According to revTPSS, rhombohedral ordered Cd0.25Zn0.75S0.25Se0.75 (R3m) (+2% axial strain along [1-100] at fixed cross-section) has a hole conductivity effective mass (directional harmonic mean) of 0.283 m₀.
At the DFT-LDA level, tetragonal Zn3CaO4 (I-42m) (uniaxial strain ∥ [100]: +0.5%) shows a hole conductivity effective mass (directional harmonic mean) of 1.084 m₀, an elastic strain energy of 0.048 meV per atom and a longitudinal stress in uniaxial tension (+) or compression (−) of 0.242 GPa.
At the PBE+D4 level, monoclinic Na6S2HCl (C2) (remark: doubtful) shows a hole conductivity effective mass (directional harmonic mean) of 2.708 m₀.
At the GLLB-SC level, K2CaC2O6 (R-3m) (remark: doubtful) shows a hole conductivity effective mass (directional harmonic mean) of 2.968 m₀.
According to r2SCAN meta-GGA, RbLuSbI (R3m) (at 4 GPa) has a hole conductivity effective mass (directional harmonic mean) of 0.690 m₀.
At the BLYP level, orthorhombic GeSi2O6 (C222) (external pressure of 4 GPa) (remark: doubtful) shows a hole conductivity effective mass (directional harmonic mean) of 2.485 m₀.
According to DFT-LDA, Pb2AsTaO6 (Amm2) (on the lattice of Pb2SbTaO6) has a hole conductivity effective mass (directional harmonic mean) of 0.549 m₀.
At the r2SCAN meta-GGA level, Y3Sc4N7 (C2/m) (C2/m order with 48% unlike pairs) shows a hole conductivity effective mass (directional harmonic mean) of 0.367 m₀.
At the DFT-LDA level, ceria (CeO2) (Fm-3m) shows a hole conductivity effective mass (directional harmonic mean) of 1.339 m₀.
At the DFT (PBEsol) level, tetragonal SnSrLi2S4 (I-42m) (external pressure of 3 GPa) shows a hole conductivity effective mass (directional harmonic mean) of 0.707 m₀.
According to GLLB-SC, orthorhombic AlGa2N3 (Cmc21) (under biaxial strain of -2.4% in the (001) plane, other dimensions fixed) has a hole conductivity effective mass (directional harmonic mean) of 0.754 m₀.
According to PBE+D3(BJ), monoclinic ordered Ga0.25Al0.75As0.25Sb0.75 (Cm) (+1% biaxial strain parallel to (100)) has a hole conductivity effective mass (directional harmonic mean) of 0.125 m₀.
According to DFT (PBEsol), triclinic Al2GaBN4 (P1) (remark: doubtful: the cells may differ in a second way, such as a distortion that only some of them made, so their differences needn't come from the stated change) has a hole conductivity effective mass (directional harmonic mean) of 2.111 m₀.
At the DFT (PBE) level, rhombohedral AlFeBi2O6 (R-3) (remark: doubtful) shows a hole conductivity effective mass (directional harmonic mean) of 4.445 m₀.
At the optB88-vdW level, berlinite AlPO4 (P3121) (+3.6% shear strain between [1-100] and [11-20]) (remark: doubtful) shows a hole conductivity effective mass (directional harmonic mean) of 4.108 m₀.
According to r2SCAN meta-GGA, K2PO3F (Pnma) (+2.4% uniaxial strain along [100]) (remark: doubtful) has a hole conductivity effective mass (directional harmonic mean) of 3.484 m₀.
At the r2SCAN+D3(BJ)-ATM level, monoclinic NbSe2Br2 (C2/m) (under biaxial strain of +3.6% in the (001) plane, other dimensions fixed) (remark: doubtful) shows a hole conductivity effective mass (directional harmonic mean) of 1.644 m₀.
At the DFT (PBEsol) level, anatase TiO2 (-1.2% biaxial strain parallel to (001)) shows a hole conductivity effective mass (directional harmonic mean) of 1.454 m₀, an elastic strain energy of 2.986 meV per atom and a ⟨σ_∥⟩ (tension positive) of -3.310 GPa. In experiments on unstrained TiO2 (anatase, I41/amd), the hole mass is 0.8 m_e.
According to PBE+D3, cubic K3Sb (Fm-3m) (external pressure of 2 GPa) (remark: doubtful) has a hole conductivity effective mass (directional harmonic mean) of 0.942 m₀.
At the r2SCAN meta-GGA level, trigonal Pb3S2Se (P-3m1) (remark: doubtful) shows a hole conductivity effective mass (directional harmonic mean) of 0.130 m₀.
According to MS2, otavite (CdCO3) (R-3c) (+4.5% biaxial strain in the (0001) plane) has a hole conductivity effective mass (directional harmonic mean) of 1.672 m₀.
According to DFT-LDA, tetragonal ordered MgS0.25Se0.25Te0.5 (I4/mmm) has a hole conductivity effective mass (directional harmonic mean) of 0.514 m₀.
At the DFT (PBE) level, Sr2SnZrO6 (Fm-3m) shows a hole conductivity effective mass (directional harmonic mean) of 1.238 m₀.
At the rev-vdW-DF2 level, trigonal Sc2Ge2Te5 (P-3m1) (uniaxial strain ∥ [0001]: -2.4%) shows a hole conductivity effective mass (directional harmonic mean) of 0.430 m₀, an elastic strain energy of 2.614 meV per atom and a longitudinal stress in uniaxial tension (+) or compression (−) of -1.212 GPa.
According to DFT (PBE), rhombohedral Cd2RbBO3F2 (R32) has a hole conductivity effective mass (directional harmonic mean) of 2.258 m₀.
According to revPBE+D3(BJ), orthorhombic AgNaK4Cl6 (Cmmm) (+2.25% shear deformation between [010] and [001]) (remark: doubtful) has a hole conductivity effective mass (directional harmonic mean) of 1.942 m₀.
At the PBE+D3(BJ) level, orthorhombic TeF4 (P212121) (+3% shear deformation between [001] and [010]) shows a hole conductivity effective mass (directional harmonic mean) of 0.695 m₀, an elastic strain energy of 0.800 meV per atom and a shear component of the stress tensor of 0.526 GPa.
At the PBE+D3(BJ) level, tetragonal AlLiSi2N4 (I-4) (remark: doubtful) shows a hole conductivity effective mass (directional harmonic mean) of 2.371 m₀.
At the DFT-LDA level, InNbO4 (C2/m) shows a hole conductivity effective mass (directional harmonic mean) of 2.774 m₀.
According to DFT (PBE), rhombohedral As2O2Te (R3m) (remark: doubtful) has a hole conductivity effective mass (directional harmonic mean) of 0.159 m₀.
At the vdW-DF-cx level, m-ZrO2 (under biaxial strain of -4.5% in the (001) plane, other dimensions fixed) (remark: doubtful) shows a hole conductivity effective mass (directional harmonic mean) of 1.911 m₀.
At the DFT (PBE) level, Zn2HfSnO6 (R3) (+3% shear strain between [0001] and [11-20]) shows a hole conductivity effective mass (directional harmonic mean) of 2.163 m₀, an elastic strain energy of 2.372 meV per atom and a shear component of the stress tensor of 2.134 GPa.